DFT results

| Compound | Case | Method | Remark | Result |
|---|---|---|---|---|
| InGaZnO4 (amorphous) | O atom (bonded to 3 In; to 2 In and 1 Zn without the defect; 2.03 Å from the defect) at an O vacancy (charge +2; the missing O was bonded to 3 In; nearest metals In at 2.1 Å, In at 2.2 Å, In at 2.2 Å, Zn at 3.0 Å and In at 3.2 Å) | r2SCAN | such values missed their lab check; a learned potential made the glass | quadrupole coupling C_Q of ¹⁷O 5.97 MHz; field-gradient asymmetry η 0.26 |
| non-crystalline In-Ga oxide of metal composition In:Ga = 2:1 | O atom (bonded to 3 In and 1 Ga; 3.92 Å from the defect) at interstitial H (charge -1; as a hydroxyl; nearest metals In at 2.4 Å, In at 2.6 Å, In at 2.7 Å, In at 2.8 Å and Ga at 3.1 Å) | HSE06 on r2SCAN geometries | such values missed their lab check; a learned potential made the glass; metals trap two of the electrons, and in HSE06 such forms are almost never as stable as charge +1 | quadrupole coupling C_Q of ¹⁷O -2.21 MHz |
| amorphous In-Ga-Zn-O (In:Ga:Zn = 1:2:1) | O atom (bonded to 1 In and 3 Ga at 1.86 to 2.25 Å), quenched structure 3, no defects | HSE06 on r2SCAN geometries | such values missed their lab check; a learned potential made the glass | quadrupole coupling C_Q of ¹⁷O 4.66 MHz |
| amorphous In-Zn oxide (In:Zn = 1:3) | O atom (bonded to 3 In and 1 Zn at 1.92 to 2.38 Å), defect-free, quenched sample 2 | LAK on r2SCAN geometries | such values missed their lab check; a learned potential made the glass | quadrupole coupling C_Q of ¹⁷O -1.40 MHz |
| amorphous In-Ga-Zn-O (In:Ga:Zn = 2:2:1) | O atom (bonded to 4 In at 2.13 to 2.23 Å), quenched structure 5, no defects | HSE06 on r2SCAN geometries | such values missed their lab check; a learned potential made the glass | quadrupole coupling C_Q of ¹⁷O 2.62 MHz |
| non-crystalline In-Ga oxide of metal composition In:Ga = 1:1 | O atom (bonded to 3 In; 3.65 Å from the defect) at interstitial H (charge +1; as a hydroxyl; nearest metals Ga at 2.4 Å, Ga at 2.5 Å, In at 2.5 Å, In at 2.6 Å and Ga at 3.1 Å) | HSE06 on r2SCAN geometries | such values missed their lab check; a learned potential made the glass | quadrupole coupling C_Q of ¹⁷O 5.03 MHz |
| amorphous In-Ga-Zn oxide (In:Ga:Zn = 3:1:2) | O atom (bonded to 2 In and 1 Zn; to 3 In and 1 Zn without the defect; 3.31 Å from the defect) at an O vacancy holding two H (charge +2; as one H on metal and a hydroxyl; the missing O was bonded to 1 In, 1 Ga and 2 Zn; nearest metals Zn at 1.7 Å, Ga at 2.0 Å, Zn at 2.1 Å, In at 3.0 Å and Ga at 3.4 Å) | HSE06 on r2SCAN geometries | such values missed their lab check; a learned potential made the glass; includes a lasting rearrangement of the glass | quadrupole coupling C_Q of ¹⁷O 4.32 MHz |
| amorphous In-Ga-Zn-O (In:Ga:Zn = 5:1:3) | O atom (bonded to 3 In and 1 Zn at 2.01 to 2.22 Å), quenched structure 3, no defects | LAK on r2SCAN geometries | such values missed their lab check; a learned potential made the glass | quadrupole coupling C_Q of ¹⁷O 1.46 MHz |
| amorphous In-Ga-Zn-O (In:Ga:Zn = 1:1:2) | O atom (bonded to 2 In and 2 Zn at 1.95 to 2.13 Å), quenched structure 1, no defects | HSE06 on r2SCAN geometries | such values missed their lab check; a learned potential made the glass | quadrupole coupling C_Q of ¹⁷O 2.17 MHz |
| non-crystalline Ga-Zn oxide of metal composition Ga:Zn = 1:2 | O atom (bonded to 1 Ga and 2 Zn at 1.81 to 1.94 Å) (the lower in coupling of 2 such), quenched structure 1, no defects | LAK on r2SCAN geometries | such values missed their lab check; a learned potential made the glass; the sign means little, as η is near 1 | quadrupole coupling C_Q of ¹⁷O 4.00 MHz |
| non-crystalline Ga-Zn oxide of metal composition Ga:Zn = 2:1 | O atom (bonded to 3 Ga at 1.83 to 1.87 Å), quenched structure 2, no defects | r2SCAN | such values missed their lab check; a learned potential made the glass | quadrupole coupling C_Q of ¹⁷O 5.55 MHz; field-gradient asymmetry η 0.34 |
| amorphous In-Ga-Zn-O (In:Ga:Zn = 2:1:1) | O atom (of a hydroxyl; neighbours Zn at 2.00 Å (which has 5 O), In at 2.18 Å (6 O), In at 2.25 Å (6 O); H at 1.007 Å; 1.01 Å from the defect) at interstitial H (charge +1; as a hydroxyl; nearest metals Ga at 2.4 Å, In at 2.5 Å, Zn at 2.6 Å, In at 2.6 Å and Zn at 3.0 Å) | r2SCAN | such values missed their lab check; a learned potential made the glass | quadrupole coupling C_Q of ¹⁷O -3.93 MHz; field-gradient asymmetry η 0.36 |